Formula  System  Functional  Remark  Relative energy (references: bulk monoclinic P21/c and free H2O, 0 K) [meV per cation]
polar o-phase (Pca21) Hf0.5Zr0.5O2 (010) film with 4 layers of metal ions and vacuum on both sides  polar axis along c, alternating Hf and Zr planes, 2 H2O adsorbed per 27 Å² surface cell on each side  PBEsol on r2SCAN+rVV10 geometries  not checked against measurements  -23.0
polar o-phase (Pca21) HfO2 (100) film with 4 layers of metal ions and vacuum on both sides  c-axis polarization, 2 H2O added to each side of the slab, in-plane cell area 25 Å²  LDA on r2SCAN+rVV10 geometries  not checked against measurements  -141.1